formula	symmetry	case	functional	remark	result
substitutional Pt on one Si site 3.1 Å below the Si-terminated PtSi(011) surface	-	lattice parameters b < a < c	r2SCAN+rVV10 on rescaled rev-vdW-DF2 geometries	the same calculation in rev-vdW-DF2 missed its lab check on pure metals	substitution energy of Pt for Si relative to bulk Pt and bulk Si 1.28 eV; energy of the impurity at this site relative to the same kind of site 5.1 Å deep (negative means more stable here) 0.10 eV
Ta2V3Si	P63/mmc, hexagonal	DFT-r2SCAN optimised crystal structure	LAK + Boltzmann transport with a constant relaxation time	the same calculation in r2SCAN missed its lab check on Hall coefficients for a constant mean free path	ordinary R_H at 295 K (H ∥ a, low-field limit, negative if electron-like) 4.87 ×10⁻¹⁰ m³/C; ordinary Hall coefficient R_0 in the low-field limit (T = 295 K, H ∥ c, negative for electrons) -2.09 ×10⁻¹⁰ m³/C; direction-averaged initial slope dρ_H/dB of the ordinary Hall resistivity at 295 K (negative if electron-like) 2.55 ×10⁻¹⁰ m³/C